InGaZnO<sub>4</sub> in the amorphous phase, Zn atom (bonded to 4 O and 1 H; to 5 O without the defect; 1.93 Å from the defect) at an O vacancy holding one H (charge -1; as H on metal; the missing O was bonded to 2 In and 2 Zn; nearest metals In at 2.0 Å, Zn at 2.0 Å, In at 2.5 Å, Zn at 2.8 Å and Ga at 3.6 Å) by r2SCAN (remark: not checked against measurements; a learned potential made the glass; it may ionize in a larger cell; metals trap two of the electrons, and in HSE06 such forms are almost never as stable as charge +1; without the cell's charged background, about 0.2 eV higher per unit of positive charge; with the core hole its sign may differ) -> initial-state contribution to the Zn 1s binding energy shift from the average over Zn atoms in the defect-free film 0.62 eV, initial-state zinc 1s core-electron binding energy minus that of the same atom without the defect 0.69 eV
bare Cu(100), ordered monolayer of the thiol C12H10S (R-SH → RS* + ½ H2, R = biphenyl-4-yl), 5.26 molecules per nm², 2 per cell by rev-vdW-DF2 (remark: not checked against measurements) -> Φ<sub>bare</sub> 4.81 eV
amorphous ternary oxide containing gallium and zinc in a mole ratio of 2 to 1, O atom (bonded to 3 Ga and 1 Zn; 2.94 Å from the defect) at an O vacancy holding one H (charge +1; as H on metal; the missing O was bonded to 2 Ga and 2 Zn; nearest metals Ga at 1.8 Å, Zn at 2.1 Å, Ga at 2.4 Å, Zn at 2.6 Å and Ga at 3.4 Å) by HSE06 on r2SCAN geometries (remark: such values missed their lab check; a learned potential made the glass) -> ¹⁷O C_Q -3.11 MHz
Co(CO)3 adsorbed on Al/Co-terminated CoAl(110) by r2SCAN+rVV10//rev-vdW-DF2 (remark: the same calculation in rev-vdW-DF2 missed its lab check; the slab's lower magnetic state isn't used) -> reaction energy to form it from solid cobalt and gaseous CH<sub>4</sub>, H<sub>2</sub>O and H<sub>2</sub> 4.25 eV
one Re atom on a free-standing graphene monolayer with a divacancy and 4 substitutional N at its rim by RPBE on r2SCAN+rVV10 geometries (remark: the same calculation in r2SCAN+rVV10 missed its lab check; a second code binds it more weakly) -> adsorption energy at the most stable site, relative to the isolated atom (positive = bound) 5.70 eV, penetration transition-state energy vs. free atom -5.49 eV
bixbyite In2O3 (Ia-3), Be on In's site, C2-symmetric In site, charge -1, Be relaxed off the site, no free-carrier scattering by PBEsol (partly with r2SCAN force constants) + T-matrix and Boltzmann transport (remark: the same calculation in r2SCAN missed its lab check on dopants that give free carriers; the defect's scattering is probably a little low) -> critical defect density n<sub>c</sub> for a 10% loss of lattice thermal conductivity (LTC) at 300 K 5.1e+19 per cm³, critical defect density n<sub>c</sub> for a 50% loss of lattice thermal conductivity (LTC) at 300 K 9.6e+20 per cm³
Ag_Ta substitutional defect in amorphous Ta<sub>40</sub>W<sub>35</sub>Si<sub>25</sub>, averaged over the different sites by RPBE on r2SCAN geometries (remark: not checked against measurements; a learned potential made the glass; only 2 sites gave a value) -> site-substitution energy against elemental bulk Ag and Ta 1.72 eV
fluorinated monoclinic ZrO2(-111), with 18.0 F per nm², reaction Zr(HCOO)* + F* + HCOOH(g) → Zr(HCOO)2* + HF(g) at a top Zr atom (originally bonded to already come out onto the surface, 6.4 Å from its site, and has 6 F), in a rebuilt form of the surface, 1.33 nm² cell by RPBE//r2SCAN+rVV10 (remark: not checked against measurements; includes a rearrangement of the surface; the surface has many rebuilt forms, and lower ones may exist; the surface is metastable, as it has a lower form) -> ΔE of ligand uptake 0.23 eV
interstitial H in amorphous In-Ga-Zn-O with an In:Ga:Zn atomic ratio of 1:3:6, 154-atom model no. 1 by DD-PBE0 + transition-state theory with r2SCAN prefactors (remark: a learned potential made the glass; the activation energy is too high, to judge by measurements) -> E<sub>a</sub> from an Arrhenius fit of the defect diffusivity over 100–400 °C, charge state +1 1.22 eV, log10 D<sub>0</sub> (cm²/s), q = +1, 100–400 °C -1.4
Hf<sub>0.25</sub>Zr<sub>0.75</sub>O<sub>2</sub> in the tetragonal P42/nmc phase with 6.25% germanium substitution on the cation sublattice, relaxed lattice parameters and positions (zero stress), one Zr<sub>23</sub>Hf<sub>7</sub>Ge<sub>2</sub>O<sub>64</sub> SQS, no configurational averaging by r2SCAN+rVV10 (remark: this method missed its lab check; the cell is held, and may deform if free) -> average low-frequency dielectric constant at constant strain 44.4, smallest principal value of ε<sub>r</sub>^S (static) 18.8, intermediate principal static κ at fixed strain 53.5, highest principal static relative permittivity at constant strain 61.0
Ge-I, Pd<sub>Ge</sub>, neutral point defects, number density 1·10²⁰ cm⁻³ by r2SCAN + T-matrix and Boltzmann transport (remark: this method missed its lab check; the change in the bonds probably reaches beyond the atoms calculated; rough, as its electronic state depends on the k-points; rough, as an atom is too loosely held to be harmonic; rough, as its distortion may be an artifact of one k-point) -> defect contribution to the mean phonon scattering rate at 0.5 THz 16 ns⁻¹, defect contribution to the mean phonon scattering rate at 1 THz 290 ns⁻¹, defect contribution to the mean phonon scattering rate at 1.5 THz 34 ns⁻¹, defect contribution to the mean phonon scattering rate at 2 THz 72 ns⁻¹, defect contribution to the mean phonon scattering rate at 3 THz 81 ns⁻¹, defect contribution to the mean phonon scattering rate at 4 THz 19 ns⁻¹
gas-phase reaction BCl3(NCMe) → BCl3 + MeCN, NCMe: acetonitrile by r2SCAN-D4//PBE0-D3(BJ) (remark: this method missed its lab check) -> bond dissociation energy at 298 K (as an enthalpy) 35.0 kJ/mol
β-Si<sub>3</sub>N<sub>4</sub>(0001) surface with 6.0 Cl atoms and 6.0 NH groups per nm², etch step (*N)2(*NH)SiCl + HF(g) → (*N)2(*NH)SiF + HCl(g) (HF replacing Cl), 1.50 nm² slab model by transition-state theory on rev-vdW-DF2//r2SCAN+rVV10 (remark: r2SCAN+rVV10 missed its lab check on barriers) -> log10 of the elementary-step rate per free surface site in s⁻¹ from the gas at p = 1 Torr and T = 25 °C -20.5, log10 of the elementary-step rate per free surface site in s⁻¹ from the gas at p = 1 Torr and T = 250 °C -10.6, log10 of the elementary-step rate per free surface site in s⁻¹ from the gas at p = 1 Torr and T = 600 °C -5.3, log base 10 of the per-second reaction rate constant of the adsorbed species at 25 °C -14.2
H<sub>3</sub>PO<sub>4</sub>-aided reaction of Si(OH)<sub>2</sub>F-NHSiH<sub>3</sub> (SiN cluster model) with liquid water to break the Si-N bond, plus 3 explicit H2O, etchant conc. 1 M, proceeding associatively by ωB97M-V/SMD//B3LYP-D4 (remark: this method missed its lab check) -> G(TS4) − G(separated reactants) for Si-N cleavage at 25 °C 16.9 kJ/mol, Gibbs free energy of the product complex relative to the separated reactants at 25 °C -22.0 kJ/mol
amorphous 1:3:2 indium-gallium-zinc oxide, O atom (bonded to 2 In, 1 Ga and 1 Zn; 3.84 Å from the defect) at an O vacancy (charge +2; the missing O was bonded to 1 In, 1 Ga and 1 Zn; nearest metals Zn at 2.4 Å, In at 2.5 Å, Ga at 2.8 Å, Zn at 3.1 Å and Zn at 3.3 Å) by r2SCAN (remark: such values missed their lab check; a learned potential made the glass) -> ¹⁷O C_Q 2.59 MHz, η<sub>Q</sub> 0.89
borophosphosilicate glass (BPSG) with 3 B and 2 P atoms per 14 Si atoms (Si<sub>28</sub>B<sub>6</sub>P<sub>4</sub>O<sub>75</sub> cell), one Kr atom by transition-state theory on PBE0-D3(BJ) on r2SCAN+rVV10 geometries (remark: not checked against measurements; the glass is a bond-switching model; uncertain by an order of magnitude or more; a real film may be far more permeable; in some cells counted from a lower form of the glass) -> log₁₀[P/(mol m⁻¹ s⁻¹ Pa⁻¹)] for the dilute gas at 25 °C, 5-cell median -42.0, log₁₀[P/(mol m⁻¹ s⁻¹ Pa⁻¹)] for the dilute gas at 200 °C, 5-cell median -31.8, log₁₀[P/(mol m⁻¹ s⁻¹ Pa⁻¹)] for the dilute gas at 400 °C, 5-cell median -26.5, log₁₀[P/(mol m⁻¹ s⁻¹ Pa⁻¹)] for the dilute gas at 900 °C, 5-cell median -21.2
O vacancy near the interface of SiO<sub>2</sub> on the (0001) and (000-1) faces of 4H-SiC, 0.4 Å into the amorphous SiO2 from interface 2, the C face, (000-1), of 4H-SiC against SiO2, total charge 0, reaction: Si-C + H2 → Si-H + H-C by HSE06 (remark: one path at one site in one model; not checked against measurements) -> energy of the initial state with respect to the neutral site plus free H<sub>2</sub> 0.72 eV, E<sub>TS</sub> − E(site⁰) − E(H<sub>2</sub>, gas) 1.58 eV, E<sub>FS</sub> − E(site⁰) − E(H<sub>2</sub>, gas) -1.19 eV
non-crystalline SiO<sub>2</sub> with 4.1 surface OH groups per square nanometer, reaction O-H* + HfCp(OMe)3 → O-Hf(OMe)3* + CpH (HfCp(OMe)3 = (cyclopentadienyl)trimethoxohafnium), slab cell with a surface area of 1.45 nm² by ωB97M-V//r2SCAN+rVV10 (remark: not checked against measurements; one patch of a glass that a learned potential made; the reference surface relaxed to a lower form; the slab has a lower form) -> E(adsorbed products) − E(separated reactants) -1.75 eV, net reaction energy with reactants and products at infinite separation -0.87 eV, energy required to desorb the gaseous product 0.88 eV
aqueous-phase [In(NH<sub>3</sub>)<sub>3</sub>(OH)(H<sub>2</sub>O)<sub>2</sub>]2+, oct., spin mult. 1 by ωB97M-V/SMD//B3LYP-D4 with no outer waters -> IAO charge on In 1.62 e, average intrinsic atomic orbital (IAO) charge per ammonia ligand 0.24 e, IAO charge on the hydroxide ligand -0.63 e, average IAO charge per water ligand 0.15 e, net atomic charge of the most positive H from IAO population analysis 0.434 e
Ir (Fm-3m, #225), oxygen atoms inserted at random interstitial positions, concentration of 5.8 per 100 host sites by PBEsol -> mass density 21.8 g/cm³, ΔV/V<sub>0</sub> vs. the defect-free crystal with equal site count (uncertainty ≥ 0.5 percentage points) 4.5 %
a single Ru adatom on Mo(110) with Au in a quarter of its top layer by PBEsol (remark: the same calculation in r2SCAN+rVV10 missed its lab check on metal adatoms; the added element's arrangement is assumed) -> adatom binding energy relative to the free atom (negative = bound) -7.081 eV
B-Ta<sub>2</sub>O<sub>5</sub> (C2/c, #15), Hf<sub>Ta</sub> by r2SCAN -> unpaired electron number in the q = +1 state 0.0, unpaired electron number in the q = 0 state 1, unpaired electron number in the q = -1 state 0.0
AlAs (F-43m), in tension along [111], other stresses relaxed by RPBE (remark: not checked against measurements) -> engineering strain at the peak of the tensile stress–strain curve 16.2 %
monoclinic (P21/c) Hf0.5Zr0.5O2 with Ca on 3.12% of the cation sites and compensating vacancies on 1.56% of the O sites, clamped to the polar phase's (111) plane at -1% biaxial strain, in its own lowest orientation, one quasi-random Zr16Hf15CaO63 cell by r2SCAN+rVV10 (remark: the monoclinic phase is strongly distorted) -> effective coordination number of Ca 5.8, average bond distance of Ca to its bonded neighbors 2.281 Å, effective coordination number of Hf 6.3, average bond distance of Hf to its bonded neighbors 2.110 Å, effective coordination number of Zr 6.3, average bond distance of Zr to its bonded neighbors 2.129 Å